rev-vdW-DF2 gives adsorbed F atom on Si-precovered Rh(111), Si precoverage 15.9 × 10¹⁴ cm⁻² (in-plane cell area 1.01 nm²) a shortest F-Si distance (adsorbate F, surface Si) of 1.62 Å.
r2SCAN+rVV10 gives atomic F adsorbed on Si0.5Ge0.5(100), with OH on each dimer's Si and H on its Ge, on alternate sides of the row (surface coverage 0.82 /nm²) (remark: one random arrangement of the alloy; a bond of the surface opens) a shortest adsorbate–surface F–Si distance of 1.61 Å.
r2SCAN+rVV10 gives F adatom on H-terminated Si(100)-(2×1) (one H per dimer atom) (surface coverage 0.85 /nm²) (remark: a bond of the surface opens) a shortest adsorbate–surface F–Si distance of 1.62 Å.
r2SCAN+rVV10 gives XeF₂ on β-Si₃N₄(0001) with surface coverages of 6.0 NH₂/nm² and 6.0 NH/nm² (coverage 0.67 per nm², reacted: split into Xe (unbound), F (unbound) and F (on Si), 2 Xe-F bonds opened) a shortest adsorbate–surface F–Si distance of 1.64 Å and a closest H···F hydrogen-bonding contact, surface N-H as donor of 1.69 Å.
r2SCAN+rVV10 predicts that MoF₆ on clean CoSi₂(111) with a Si-Co-Si trilayer termination (not dissociated, surface concentration 0.91E14 cm-2) (remark: partly dissociated, with a bond stretched by over 18%; distant slab atoms move, so it may depend on the cell's size; at best metastable, as a reacted form is lower in r2SCAN+rVV10) has a shortest adsorbate–surface F–Si distance of 1.69 Å and a largest Mo-F bond length change, adsorbed minus free molecule of 0.414 Å.
r2SCAN+rVV10 gives atomic F adsorbed on 4H-SiC(000-1), with one H on each top C atom (surface coverage 1.02 /nm²) (remark: a bond of the surface opens) a shortest adsorbate–surface F–Si distance of 1.64 Å.